{"compound": "WPtTe₄", "space_group": "P2/m", "method": "rSCAN", "DOS near EF (about ±0.2 eV) [states/eV per atom]": 0.537}
{"compound": "ZnAl", "space_group": "Pm-3m", "method": "DFT (PBEsol)", "DOS near EF (about ±0.2 eV) [states/eV per atom]": 0.358, "avg. Fermi velocity vF [10⁵ m/s]": 16.72, "total-energy difference E − E_Cm [meV atom⁻¹]": 103.0}
{"compound": "gallium(III) telluride", "space_group": "R-3m", "method": "LDA (VWN)", "DOS near EF (about ±0.2 eV) [states/eV per atom]": 0.357}
{"compound": "Hf2Mo2CN3", "space_group": "P-6m2", "system": "+3% uniaxial strain along [11-20]", "method": "DFT (PBEsol)", "DOS near EF (about ±0.2 eV) [states/eV per atom]": 0.495, "E_strain [meV atom⁻¹]": 10.83, "σ (uniaxial, tension positive) [GPa]": 10.38}
{"compound": "WMo", "space_group": "P2/m", "system": "biaxial ε∥ = +2%, (001) plane", "method": "DFT (PBEsol)", "DOS near EF (about ±0.2 eV) [states/eV per atom]": 0.542, "E_strain [meV atom⁻¹]": 19.17, "average of the two in-plane principal stresses (tension taken as positive) [GPa]": 9.572}
{"compound": "TiNiGeSi", "space_group": "Pm", "system": "biaxial ε∥ = +0.8%, (001) plane", "method": "DFT (PBEsol)", "DOS near EF (about ±0.2 eV) [states/eV per atom]": 0.616, "E_strain [meV atom⁻¹]": 1.075, "average of the two in-plane principal stresses (tension taken as positive) [GPa]": 1.551}
{"compound": "ZrSnTe", "space_group": "P4/nmm", "system": "fixed ZrGeTe cell", "method": "AM05", "DOS near EF (about ±0.2 eV) [states/eV per atom]": 0.269}
{"compound": "NbVN₂", "space_group": "P3m1", "system": "-1% [1-100] uniaxial strain", "method": "DFT (PBE)", "remark": "doubtful: the average over energy may be far from the value at the Fermi level itself, and can even change the other way", "DOS near EF (about ±0.2 eV) [states/eV per atom]": 0.548}
{"compound": "Ta₂Nb₃N₅", "space_group": "P-6m2", "system": "biaxial ε∥ = +1.6%, (0001) plane", "method": "DFT-LDA", "remark": "doubtful", "DOS near EF (about ±0.2 eV) [states/eV per atom]": 0.097}
{"compound": "titanium", "space_group": "Fm-3m", "method": "DFT (PBE)", "DOS near EF (about ±0.2 eV) [states/eV per atom]": 1.558, "avg. Fermi velocity vF [10⁵ m/s]": 3.755}
{"compound": "BaBi2Pb", "space_group": "P4/mmm", "method": "DFT (PBEsol)", "DOS near EF (about ±0.2 eV) [states/eV per atom]": 0.664, "polycrystalline shear modulus in the Voigt-Reuss-Hill approximation [GPa]": 19.31, "Hill-averaged Young's modulus [GPa]": 50.36, "elastic stiffness c11 [GPa]": 58.61, "elastic stiffness c12 [GPa]": 32.32, "elastic stiffness c13 [GPa]": 34.36}
{"compound": "4H-silver", "system": "relaxed from P63/mmc", "method": "DFT (PBE)", "DOS near EF (about ±0.2 eV) [states/eV per atom]": 0.267, "avg. Fermi velocity vF [10⁵ m/s]": 13.87}
{"compound": "SrPtBi", "space_group": "P-6m2", "system": "at 2 GPa", "method": "DFT (PBEsol)", "DOS near EF (about ±0.2 eV) [states/eV per atom]": 0.386, "avg. Fermi velocity vF [10⁵ m/s]": 6.371}
{"compound": "CoNiSi₄", "space_group": "P4/mmm", "system": "-0.75% [001] uniaxial strain", "method": "AM05", "DOS near EF (about ±0.2 eV) [states/eV per atom]": 0.177, "E_strain [meV atom⁻¹]": 0.399, "σ (uniaxial, tension positive) [GPa]": -1.232}
{"compound": "HfZrNiSi₂", "space_group": "I-4m2", "method": "DFT (PBEsol)", "DOS near EF (about ±0.2 eV) [states/eV per atom]": 0.854}
{"compound": "SiGe", "space_group": "P63/mmc", "method": "DFT (PBE)", "DOS near EF (about ±0.2 eV) [states/eV per atom]": 0.369, "avg. Fermi velocity vF [10⁵ m/s]": 11.36, "total-energy difference E − E_Cm [meV atom⁻¹]": 325.3}
{"compound": "Sr2Pd4As2SbP", "space_group": "P4mm", "system": "+2.4% biaxial strain in the (100) plane", "method": "revPBE", "DOS near EF (about ±0.2 eV) [states/eV per atom]": 0.446}
{"compound": "TiTaCo₃Al₃", "space_group": "Pmm2", "system": "at 6 GPa", "method": "DFT (PBE)", "DOS near EF (about ±0.2 eV) [states/eV per atom]": 0.871}
{"compound": "HfNb2N3", "space_group": "I4/mmm", "system": "on the lattice of HfZr2N3", "method": "DFT (PBE)", "DOS near EF (about ±0.2 eV) [states/eV per atom]": 0.406, "intraband plasma frequency ωp (isotropic average) [eV]": 6.935, "intraband plasma frequency ωp (E ∥ ab) [eV]": 8.442, "ħω_p,c [eV]": 1.329, "ρ0λ averaged over transport directions [10⁻¹⁶ Ω m²]": 8.503, "ab-plane ρ × λ [10⁻¹⁶ Ω m²]": 5.747}
{"compound": "AlB₃N₃Sb", "space_group": "P3m1", "method": "r2SCAN+rVV10", "DOS near EF (about ±0.2 eV) [states/eV per atom]": 0.107}
{"compound": "Mo₆CoIr", "space_group": "Pm-3", "system": "biaxial ε∥ = +1.5%, (111) plane", "method": "RPBE", "DOS near EF (about ±0.2 eV) [states/eV per atom]": 1.236, "spin polarisation near the Fermi level [%]": -11.02, "maximum site-projected spin moment [μB]": 1.286}
{"compound": "CuInO2", "space_group": "R3m", "method": "revPBE+U", "DOS near EF (about ±0.2 eV) [states/eV per atom]": 0.273, "avg. Fermi velocity vF [10⁵ m/s]": 1.784}
{"compound": "CuPt-ordered Ga₂AsSb", "method": "DFT (PBE)", "remark": "doubtful", "DOS near EF (about ±0.2 eV) [states/eV per atom]": 0.030}
{"compound": "L11 PtCu", "space_group": "R-3m", "method": "DFT (r2SCAN)", "DOS near EF (about ±0.2 eV) [states/eV per atom]": 0.396, "avg. Fermi velocity vF [10⁵ m/s]": 7.909}